| Formula | Symmetry | Functional | Calculated band gap [eV] | experiment |
|---|---|---|---|---|
| KSrSb | P4/nmm | r²SCAN | 1.70 | - |
| silver antimony disulfide | R-3m | PBEsol | 0.00 | AgSbS2 (phase not stated): band gap 1.72 eV |